Calculated properties

HSE06 hybrid DFT predicts that monoclinic Ce5CmN6 in C2/m, no. 12 has a theoretical E_gap of 0.0 eV. r2SCAN meta-GGA gives Ba2Ag3InSn4 in P-4m2 a 5p orbital population per In atom (occupied states) of 2.2, an occupied In 5p band center relative to the Fermi level of -3.54 eV, a 5s orbital population per Sn atom (occupied states) of 1.6, an occupied Sn 5s band center relative to the Fermi level of -7.19 eV, a 5p orbital population per Sn atom (occupied states) of 3.2 and an occupied Sn 5p band center relative to the Fermi level of -2.37 eV. r2SCAN meta-GGA gives Sr4PdIr2O9 in P1 an Ir–O nearest-neighbor distance of 1.93 angstrom, a Pd–O nearest-neighbor distance of 2.03 angstrom and a Sr–O nearest-neighbor distance of 2.41 angstrom. r2SCAN meta-GGA gives monoclinic AlGaBa in C2, no. 5 a 5d-projected local density of states at the Fermi level per eV per barium atom of 0.32, a 4s-projected local density of states at the Fermi level per eV per gallium atom of 0.014, a 4p-projected local density of states at the Fermi level per eV per gallium atom of 0.21 and a 3p-projected local density of states at the Fermi level per eV per aluminum atom of 0.22. r2SCAN meta-GGA predicts that Ba2Pd4GeAs3 in P-4m2 has an Im ε_inter at ħω = 0.5 eV of 82, an Im ε_inter at ħω = 0.75 eV of 33, an Im ε_inter at ħω = 1 eV of 26, an Im ε_inter at ħω = 1.25 eV of 21, an Im ε_inter at ħω = 1.5 eV of 15 and an Im ε_inter at ħω = 2 eV of 8.4. r2SCAN+rVV10 predicts that orthorhombic Ru2Y5Te2 in Cmce, no. 64 has an optical dielectric constant (real part, 633 nm) of 8.0 and an imaginary relative permittivity (2nk) at 633 nm of 15. r2SCAN meta-GGA predicts that LaYMg2 in P4/mmm has a theoretical E_gap of 0.0 eV. r2SCAN shifted to the HSE06 gap gives RbCdPdF6 in Imma an a-axis refractive index at 589 nm of 1.66, a nb(589 nm) of 1.77 and a refractive index for 589 nm light polarised parallel to the c-axis of 1.68. r2SCAN+U+rVV10 gives Tl3Mn2SnCl9 in P-3m1 an electron density-of-states effective mass of 1.1 m0, an effective conduction band density of states (300 K) of 3.1e+19 cm^-3, an energy separation to the next conduction band of the same spin of 0.08 eV, a mh* of 1.7 m0, a DOS effective mass m*_DOS (holes) of 2.6 m0 and a 300 K effective density of valence-band states NV of 1e+20 cm^-3. r2SCAN meta-GGA gives monoclinic ReCsOF6 in P2_1/c, no. 14 an enthalpy of formation of -2.5 eV per atom. r2SCAN meta-GGA predicts that tetragonal Ga7PtLa2 in P-4m2, no. 115 has a theoretical E_gap of 0.0 eV. r2SCAN meta-GGA predicts that orthorhombic Pt4Co3Mn in Pmma, no. 51 has a 3d orbital population per Mn atom (occupied states) of 5.6, an occupied Mn 3d band center relative to the Fermi level of -2.63 eV, a 3d orbital population per Co atom (occupied states) of 7.6, an occupied Co 3d band center relative to the Fermi level of -2.61 eV, a 5d orbital population per Pt atom (occupied states) of 9.0 and an occupied Pt 5d band center relative to the Fermi level of -3.64 eV.